r2SCAN meta-GGA run on MgTaAg6 (P4/mmm, No. 123), using the MgTaPd6 cell parameters finished: density of states within about 0.2 eV of the Fermi level = 0.558 states/eV per atom
r²SCAN+D3(BJ) run on Ga2TeSe4 (C2/m, No. 12) finished: volume = 26.3 Å³/atom
PBEsol+DMFT run on CrIr3 (P6_3/mmc, No. 194), under uniaxial strain of +0.75% in the [0001] direction finished: largest lasting moment of a d shell in the paramagnet = 0.418 μB, largest instantaneous moment of a d shell = 2.070 μB, mass enhancement of the quasiparticles = 1.229
HISS run on CoPt7 (Fm-3m, No. 225) finished: magnetic moment = 0.70 μB/atom
HSE06 hybrid DFT run on CdAl4SbAs3Se (Pm, No. 6), (100) plane strained biaxially by +1.5% finished: longest distance from Cd to its first shell of neighbours = 2.776 Å, strain normal to the (100) plane = -0.885 %
PET-OMAD-S (machine-learned potential) run on ZrTiAs2Se2 (C2/m) finished: transverse speed of sound in a polycrystal = 3.073 km/s, elastic Debye temperature = 381.5 K
DFT (PBEsol) run on Cu4AsN7 (R3, No. 146) finished: density of states within about 0.4 eV of the Fermi level = 0.286 states/eV per atom
PET-MAD-S 1.6 (machine-learned potential) run on Mg2Ga6N (Fm-3m, No. 225) finished: elastic constant C11 = 13.14 GPa, elastic constant C12 = 68.51 GPa, elastic constant C44 = -5.29 GPa